InGaZnO₄ quenched into the amorphous state at 270 K ps⁻¹, O atom (bonded to 1 In, 1 Ga and 1 Zn at 1.82 to 2.15 Å), melt-quench model no. 2, without defects / r2SCAN meta-GGA (remark: such values missed their lab check; a learned potential made the glass; the sign means little, as η is near 1) / ¹⁷O NMR quadrupolar coupling parameter C_Q: -4.02 MHz / η_Q: 1
α-quartz SiO2 in P3221, Mg on Si's site next to interstitial H, net spin 0 μB at charge +1 and 1 μB at charge 0, in a metastable form at charge 0 / HSE06 hybrid DFT (remark: it has rearranged away from the named sites; a lower electronic state was found; one vibration describes it poorly; such values missed their lab check) / HR factor, q = +1, starting at the q = 0 geometry: 55 / effective phonon energy at charge +1, +1/0 configuration coordinate: 48 meV / HR factor, q = 0, starting at the q = +1 geometry: 330 / effective phonon energy at charge 0, +1/0 configuration coordinate: 14 meV